With harmonic transition-state theory on rev-vdW-DF2, we obtain for the reaction Al(CH3CH(CH2)CH3)3* → Al(CH3CH(CH2)CH3)2* + CH3CH(CH2)CH3* on Al/Cu-terminated η2-CuAl(001) (axes b < c < a) (remark: this method missed its lab check on barriers; a pose with a barely broken bond is lower) a log₁₀ of the forward rate constant k_f (s⁻¹) at 200 °C of 10.5, a log₁₀ of the forward rate constant k_f (s⁻¹) at 300 °C of 10.8 and a log₁₀ of the forward rate constant k_f (s⁻¹) at 400 °C of 11.1.
Calculations on an ordered alloy with S on 1 of 16 Si sites in Si [Fd-3m] (neutral Si15S cell of symmetry R3m, in tension along [111], other stresses relaxed) with DFT (r2SCAN) (remark: the cell distorts with no load, and only one orientation of that was followed; a metastable form, as the cell has a lower one with no load; on a k-mesh that may miss the band edges) yield a calculated E_LUMO − E_HOMO at tensile strain ε = 12.5% (0 in case of carrier doping by the impurity) of 0.00 eV, a calculated E_LUMO − E_HOMO at tensile strain ε = 15% (0 in case of carrier doping by the impurity) of 0.00 eV, a calculated E_LUMO − E_HOMO at tensile strain ε = 16.5% (0 in case of carrier doping by the impurity) of 0.00 eV, a calculated E_LUMO − E_HOMO at tensile strain ε = 17.5% (0 in case of carrier doping by the impurity) of 0.00 eV, a calculated E_LUMO − E_HOMO at tensile strain ε = 18.8% (0 in case of carrier doping by the impurity) of 0.00 eV and a calculated E_LUMO − E_HOMO at tensile strain ε = 20% (0 in case of carrier doping by the impurity) of 0.00 eV.
Calculations on an N dangling bond (backed by three Ga) near the interface of SiO2 on the polar faces of GaN (0.8 Å into the GaN from interface 2, the N face, (000-1), of GaN against SiO2, total charge 0, reaction: N-H + H′2 → N-H′ + HH′) with HISS + transition-state theory with a kT/h prefactor (remark: one path at one site in one model; not checked against measurements) yield a decadic logarithm of the forward rate constant in 1/s, corrected for zero-point energy, at 125 °C of -17.9, a decadic logarithm of the forward rate constant in 1/s, corrected for zero-point energy, at 400 °C of -5.1, a log10 of the backward rate constant in s⁻¹, including ZPE correction, at 125 °C of -17.8 and a log10 of the backward rate constant in s⁻¹, including ZPE correction, at 400 °C of -5.0.
With r2SCAN+rVV10, we obtain for an isolated Mg adatom on Ir(100) a shortest interatomic distance to Ir at the equilibrium adsorption site (lowest in energy) of 2.68 angstrom, a z_ad − z_top(clean) at the lowest-energy site of 1.87 angstrom, a Bader charge at the preferred adsorption site of 1.48 e and an absolute value of the Hirshfeld-projected spin moment on the adatom, most stable site of 0.00 μB.
Calculations on the etch step XeF2(g) → F (on 1 Pt) + XeF (on 1 Pt) (XeF2 breaking its Xe-F bond) on clean (111) surface of platinum (1.07 nm² surface cell) with RPBE//r2SCAN+rVV10 (remark: not checked against measurements; a structure isn't fully relaxed; its electronic state is in doubt) yield an activation barrier relative to the adsorbed state of 0.12 eV, a transition-state energy relative to the separated reactants of 0.36 eV, a reverse activation energy of 0.80 eV and a highest overall barrier between any state and a later state on the energy profile of 0.36 eV.
With HSE06 on r2SCAN+rVV10 geometries, we obtain for Mg-Ge co-doped wurtzite AlN with 16.7% Mg and 16.7% Ge on the cation sites (stress-free, single Al32Mg8Ge8N48 special quasirandom structure, lowest-barrier path found without constraints for polarization reversal in 48 formula units) (remark: not checked against measurements) a polarization switching barrier of 79.5 meV per formula unit.
With DFT-PBEsol, we obtain for the Co_5 cluster on the clean wurtzite ZnO(10-10) surface (no reaction with the surface) (remark: the same calculation in r2SCAN+rVV10 missed its lab check; rests on an intact structure that is metastable against reacting with the surface) a relative energy of the upright or heaped isomer with respect to the flat-lying isomer of -0.56 eV.
Calculations on the reaction RhO(MeCp)* → RhO* + (MeCp)* on Rh(100) with harmonic transition-state theory on RPBE//rev-vdW-DF2 yield a log10 of the backward rate constant in site⁻¹ s⁻¹ at 300 °C and unit coverages of 4.8.
With DFT (r2SCAN), we obtain for ClNa [No. 225] (pure shear stress on the (110) plane in the [1-10] direction) (remark: past the first instability in r2SCAN) a ΔV/V_0 at shear strain γ = 20.1% of 6.9 %, a ΔV/V_0 at shear strain γ = 21% of 7.4 %, a ΔV/V_0 at shear strain γ = 22.4% of 8.3 %, a ΔV/V_0 at shear strain γ = 24.5% of 9.6 % and a ΔV/V_0 at shear strain γ = 28% of 11.8 %.
Calculations on dissolved Li in HfB2 [P6/mmm] (rich limits set by the pure elements or spontaneous vacancies, ignoring other compounds) with optB86b-vdW on r2SCAN geometries (remark: the same calculation in r2SCAN missed its lab check; may not be converged with the cell's size; this route is in doubt) yield a Q (V_Hf mechanism, equilibrium, Hf-rich, from the most stable site) of 10.14 eV and an equilibrium activation energy for diffusion by the Hf vacancy mechanism, relative to its most stable site (B-rich limit) of 7.02 eV.
With r2SCAN ΔSCF on r2SCAN+rVV10 geometries, we obtain for an N atom (bonded to 2 C and Sn, and to Ga of the surface) of intact adsorbed Sn(NMe2)4 on clean GaAs(110) (adsorbate coverage of 0.74 per nm²) (remark: its lab check passed, but had no case like this; partly dissociated, with a bond stretched by over 18%) a N 1s BE (vs. E_vac of the adsorbate-free surface, one-point calibration to experiment) of 403.73 eV.
Calculations on a Re-on-Al substitution in sapphire (Al2O3) (net magnetization 2 μB (q = +2), 3 μB (q = +1)) with hybrid DFT (HSE06) yield a mass-weighted displacement ΔQ between charge states +2 and +1 of 1.06 amu^½ Å and a largest atomic displacement between the +2 and +1 charge states of 0.11 angstrom.